Simulation summary

* Cu₂Sr₂SiGe₃ in #6: HSE06 (remark: doubtful: it includes the strain energy of another functional's geometry) ΔH_mix relative to SrCuSi₂ (Cmcm) and SrCuGe₂ (Cmcm) -1.140 meV per atom